- Ti3GeO (Cmcm, No. 63): PBEsol+DMFT maximum long-time d-shell magnetic moment in the paramagnetic phase 0.134 μB, largest instantaneous d-shell magnetic moment 1.621 μB, quasi-particle mass in units of the bare band mass 1.232